## V2GaC (P63/mmc)
HISS results
N(E) within ~0.4 eV of EF: 0.421 states/eV per atom

## SrCdSbBr (R-3m, #166), As atom occupying a Sb lattice site (As_Sb), sublattice concentration 1/8
r2SCAN+D3(BJ) results
unit-cell parameter a: 4.695 Å
c-axis lattice parameter: 39.69 Å
mean distance between the dopant and its 7 nearest neighbours: 3.000 Å
per-atom volume change ΔV/V0: -0.737 %

## V3Au2 (110) (I4/mmm, #139), 8.6 Å thick
r²SCAN results
work function: 4.67 eV

## Rh2AgGa2 (P4/mbm), (100) surface, 14.2 Å film
HSEsol results
theoretical band-gap energy: 0.00 eV